Calculated properties

* intermediate complex in the gas-phase protolytic reaction between GeCl(NH2)3 and NH3 forming Ge(NH2)4 and HCl, 2S + 1 = 1, sole reacting bonds: old H-N, new Ge-N: ωB97X-D3(BJ) r_H–Cl (bond formed during the reaction) 1.90 Å, Mayer bond order of the H–Cl bond formed in the reaction 0.32
* water attack on the SiN_x model cluster Si(OH)3-NHSi(NH2)3 in the aqueous phase with rupture of the Si–N bond, in neat water with 3 additional explicit waters, associative route: ωB97M-V/C-PCM//B3LYP-D4 (remark: this method missed its lab check) relative Gibbs energy of the pre-reactive complex (25 °C, separated reactants as zero) 8.1 kJ/mol, G(TS1) − G(separated reactants) for Si–O bond formation with H transfer at 25 °C 73.8 kJ/mol, relative free energy ΔG of the adduct IM1 at 25 °C (separated reactants taken as zero) 42.7 kJ/mol, relative Gibbs energy of TS2 (hydrogen transfer, 25 °C, separated reactants as zero) 84.2 kJ/mol, relative free energy at 25 °C of the adduct formed as the second intermediate, with the sum of the isolated reactants set to zero 30.5 kJ/mol, relative Gibbs energy of TS3 (Si-N scission, 25 °C, separated reactants = 0) 29.0 kJ/mol
* a shorted capacitor of polar (Pca21) Hf0.5Zr0.5O2 (001) between Ti-ended TiN(111) electrodes, 8 cation planes thick, ordered alloy, rock-salt TiN strained to fit the film, single domain, polarization counted from cubic fluorite, with Al in place of all the outermost cations and 1/2 O removed for each outermost cation at its top interface, polarized away from the top interface: PBEsol on r2SCAN+rVV10 geometries (remark: not checked against measurements; the film became distorted at an interface) electric field in the film perpendicular to the interfaces (positive in the polarisation direction) -6.2 MV/cm
* hafnon (hafnium silicate), manganese dopant on a hafnium site, charge -1, spin 2, about C2v symmetry, nucleus: O with 1 Si at 1.64 Å, 1 Mn at 1.97 Å and 1 Hf at 2.28 Å, 1.97 Å from the atom with the most spin, mean of 2 alike: hybrid DFT (HSE06) (remark: the sign means little, as η is near 1) ¹⁷O quadrupole coupling constant -4.58 MHz, quadrupole asymmetry parameter 0.92
* amorphous In-Ga-Zn oxide (In:Ga:Zn = 5:1:3), O atom (bonded to 3 In and 1 Zn; 2.53 Å from the defect) at an O vacancy (charge 0; the missing O was bonded to 3 In and 1 Zn; nearest metals Zn at 1.7 Å, In at 2.0 Å, In at 2.2 Å, In at 2.8 Å and Zn at 3.0 Å): DFT (r2SCAN) (remark: such values missed their lab check; a learned potential made the glass; it may ionize in a larger cell) NQCC C_Q for ¹⁷O -2.65 MHz, η (EFG) 0.71
* bare, unpassivated (111) Cu2O, Si atom (in SiH3; bonded to 3 H, and to 3 Cu of the surface) of reacted Si2H6 (split into SiH3 (on Cu and O) and SiH3 (on Cu)), surface coverage 0.81 nm⁻²: r2SCAN on r2SCAN+rVV10 geometries (remark: another termination may be more stable; the surface is metastable, as it has a lower form; includes a rearrangement of the slab; other products may be lower) atoms-in-molecules (AIM) charge on Si in the ground state 1.84 e, Q_Bader of Si (final state, incl. core-hole charge) 0.90 e, gain in QTAIM electron population of the adsorbate due to the core hole (exaggerates the charge transfer) 0.78
* hydroxylated alpha-phase Al2O3 (0001) with 15.3 × 10¹⁴ bridging OH groups per cm², Al atom (in CH3AlClO3; bonded to C and Cl, and to 3 O of the surface) of the adsorbed product of the step O-AlMeCl* + O3 → O-AlCl(CH2-OOOH)* (earlier: AlMe2Cl monomer binds at O-H and loses Me as CH4), surface coverage 0.73 nm⁻²: HSE06 ΔSCF on r2SCAN+rVV10 geometries (remark: its lab check passed, but had no case like this; the product may have lower forms) binding energy offset of the aluminum 2p3/2 photoemission peak from the substrate's own peak 0.56 eV
* O-vacancy defect near the HfO2(100) (orthorhombic)/Al2O3 (amorphous) interface, site 0.1 Å inside orthorhombic HfO2, counted from interface 2, coordinated to 1 Al and 2 Hf: hybrid DFT (HSE06) (remark: one site in one model; includes a wider rearrangement of the stack; this method missed its lab check) effective U for charge state -1 -0.19 eV
* gallium nitride (GaN), complex formed by a fluorine dopant on a nitrogen site and a cadmium dopant on a gallium site, charge 0, spin 1/2, about C1 symmetry, nucleus: N with 3 Ga at 1.89 to 1.91 Å and 1 Cd at 2.16 Å, 3.82 Å from the atom with the most spin: r2SCAN on HSE06 geometries (remark: this charge is never the stable one) ¹⁴N NQCC -0.83 MHz, spin-up minus spin-down electron count in the atom's Voronoi cell 0.036 electrons
* Sc-doped Σ11 (332)[1-10] symmetric tilt grain boundary in bcc Mo, 1 solute atom per 0.93 nm²: DFT (PBEsol) (remark: only its sign in r2SCAN was checked against measurements) Rice-Wang ΔW_sep per solute, most favorable free-surface site on either side of the fracture (< 0 embrittling) -1.09 eV
* reaction Cu(acac)2(g) + H2(g) → Cu(s) + Hacac(g) + CH3CCH(g) + CH2CO(g) + H2O(g), Hacac: acetylacetone (enol), acac: acetylacetonate: RPBE//rev-vdW-DF2 (remark: this method missed its lab check, putting depositions too far uphill) electronic energy of reaction 1.62 eV, free energy change of the reaction at 200 °C, 1 bar of each gas -0.21 eV, free energy change of the reaction at 300 °C, 1 bar of each gas -0.58 eV, free energy change of the reaction at 400 °C, 1 bar of each gas -0.94 eV
* aluminum nitride (AlN), complex formed by a nitrogen vacancy and a scandium dopant on an aluminum site, charge -1, spin 1, about Cs symmetry, nucleus: Al with 4 N at 1.86 to 1.90 Å, 5.3 Å from the atom with the most spin, mean of 2 alike: hybrid DFT (HSE06) (remark: the isotropic part lacks core polarization) principal ²⁷Al hyperfine coupling of smallest magnitude 12.0 MHz, intermediate-magnitude principal value of the ²⁷Al hyperfine tensor 12.2 MHz, ²⁷Al principal hyperfine constant Aii (largest in magnitude) 14.8 MHz
* gas-phase reaction of Ru(C6H6) with GeH4 giving the oxidative-addition product RuH(C6H6)(GeH3): PW6B95-D3(BJ) on a saddle from the learned potential OrbMol-v2 (remark: not checked against measurements; DFT didn't confirm this saddle) Eel(TS) − ΣE_el(isolated reactants) for the singlet path 27.0 kJ/mol
* monoclinic zirconia, complex formed by a strontium dopant on a zirconium site and a nitrogen dopant on an oxygen site, charge +2, spin 1/2, on the O site with 3 Zr at a mean 2.09 Å, about C1 symmetry, nucleus: Zr with 7 O at 2.01 to 2.32 Å and 1 N at 2.63 Å, 2.63 Å from the atom with the most spin: r2SCAN on HSE06 geometries (remark: the isotropic part lacks core polarization; in a test radical the isotropic part was over 25% off the all-electron value) ⁹¹Zr dipolar hyperfine term T (A∥ = a_iso + 2T) -1.01 MHz
* fluorinated (110) face of rutile-phase GeO2 carrying 5.6 terminal and 5.6 bridging fluorine atoms per square nanometer, after exchange of 0.9 oxygen atoms per square nanometer for 2 F apiece, 1.07 nm² slab cell: r2SCAN+rVV10 (remark: a rebuilt layer, which a real surface needn't reach; sensitive to the slab's thickness) mean net Bader charge before modification, lifted surface Ge atoms bonded to 1 added F atoms 2.65 e, post-modification mean Bader charge, lifted surface Ge bonded to 1 added F 2.65 e, mean length of the intact back bonds to F, O before the modification (lifted surface Ge bonded to 1 F of the added atoms) 1.872 Å, mean length of the intact back bonds to F, O after the modification (lifted surface Ge bonded to 1 F of the added atoms) 1.848 Å
* amorphous In-Ga oxide (In:Ga = 1:5), Ga atom (bonded to 4 O; 3.78 Å from the defect) at an O vacancy with one H 3.2 Å away (charge -1; as H on metal; the missing O was bonded to 3 Ga; the metals nearest to the vacant site are Ga at 1.6 Å, In at 1.8 Å, Ga at 2.1 Å, Ga at 3.1 Å and Ga at 3.4 Å): DFT (r2SCAN) (remark: not checked against measurements; a learned potential made the glass; metals trap two of the electrons, and in HSE06 such forms are almost never as stable as charge +1; without the cell's charged background, about 0.2 eV higher per unit of positive charge; with the core hole its sign may differ) initial-state Ga 1s core-level shift (CLS) from the mean Ga binding energy in the defect-free film 0.23 eV, initial-state chemical shift of the Ga 1s XPS binding energy from the same atom's defect-free value 0.23 eV
* bare cubic TaN(100), distorted, reaction H2 → H* + H* (dissociative adsorption), in-plane supercell area 1.54 nm²: RPBE//r2SCAN+rVV10 (remark: r2SCAN+rVV10 missed its lab check on barriers; its electronic state is in doubt; other bonds change too; the ideal slab's distortion is peculiar to this cell) activation energy from the adsorbed state 0.38 eV, ETS relative to separated reactants 0.55 eV, energy barrier of the reverse step 1.29 eV, overall kinetic barrier (largest cumulative energy climb between any state and a later one) 0.55 eV
* the aqueous oxidation of the Si-Si bond of SiH2-Si on an edge of a ten-atom cage cut from silicon and capped with H, as on a (100) face (a cluster model of silicon) by H2O2 with HCl, 3 further explicit waters, etchant at 1 mol/L, its parts already together, one-step oxidation: LC-ωPBE-D3(BJ)/SMD//B3LYP-D4 (remark: this method missed its lab check) ΔG‡ at 25 °C (maximum rise in G from the reactants or any prior minimum) 148.9 kJ/mol, per-bond log10 TST rate (rate in s⁻¹) for 1 M preassociated etchant at T = 25 °C -13.3
* amorphous In-Ga-Zn oxide (In:Ga:Zn = 2:3:1), O atom (bonded to 1 In and 1 Ga at 1.79 to 2.01 Å), defect-free, quenched sample 6: DFT (r2SCAN) (remark: such values missed their lab check; a learned potential made the glass) NQCC C_Q for ¹⁷O -6.37 MHz, η (EFG) 0.68
* aqueous conversion of [Ti(H2PO4)(OH)(H2O)4]⁺ (octahedral, doublet, ligand bound by 1 phosphoryl O, protonated at phosphoryl O ×2) to [Ti(H2PO4)(OH)(H2O)3]⁺ (square pyramidal, doublet, ligand bound by 1 phosphoryl O, protonated at phosphoryl O ×2), balanced by liquid water; ligand, in any protonation state: phosphate: LC-ωPBE-D3(BJ)/SMD//B3LYP-D4 with no outer waters (remark: not checked against measurements) standard Gibbs energy change (ΔG°, 25 °C) 13.0 kJ/mol
* 4H-SiC (P63mc), Ga on Si's site next to Mg on Si's site, 4H polytype, charge 0, spin 3/2, on the hexagonal site of Si and the quasi-cubic site of Si, about Cs symmetry, nucleus: Ga with 4 C at 1.99 Å, part of the defect, 1.99 Å from the atom with the most spin: hybrid DFT (HSE06) (remark: the isotropic part lacks core polarization) ⁶⁹Ga isotropic hyperfine coupling -32.9 MHz, ⁶⁹Ga anisotropic hyperfine parameter b (A∥ = a + 2b) 2.79 MHz
* InN:Se (P6_3mc, N_Se = 8.9×10²⁰ cm⁻³, substitutional on 2.78% of the N sublattice), neutral dopants in a periodic supercell, undoped r2SCAN lattice parameters, without SOC: LAK on r2SCAN geometries (remark: the same calculation in HSE06 missed its lab check) Burstein–Moss shift of the undoped host at the same electron concentration in the rigid-band approximation 1.673 eV, rigid-band electron optical effective mass of the undoped host at equal carrier density 0.413 m_e, unscreened plasma energy Ep for an equal density of conduction electrons in the frozen band structure of the undoped crystal 1.72 eV
* amorphous SiO2 (1.4 free OH nm⁻²), one impact of a neutral 50 eV Ar atom, 75° off-normal incidence, trajectory 1.09 Å from O 0.7 Å beneath the top and 0.87 Å from Si 1.7 Å beneath the top, 0 K substrate, depths referenced to the uppermost host atom, positive downward, negative above it: r2SCAN molecular dynamics (remark: the total energy wasn't well conserved; one trajectory, not a mean; a learned potential made the glass) potential energy gained by the system at time 179.8 fs 16.66 eV, potential energy gained by the system at time 341.8 fs 9.73 eV
* gas-phase protolysis Mo(N(CH3)2)4 + (CH3)2NNH2 → Mo(CH3N(CH3)NH)(N(CH3)2)3 + HN(CH3)2: ωB97X-D3(BJ) distance between the Mo and N atoms of the reacting bond in the first reactant 1.93 Å, Mo–N Mayer bond order in the first reactant (reacting bond) 0.96, Hirshfeld charge of Mo in the first reactant 0.64 e, H–N interatomic distance for the bond undergoing reaction in the second reactant 1.01 Å, Mayer bond order (MBO) of the reactive H–N bond in the second reactant 0.99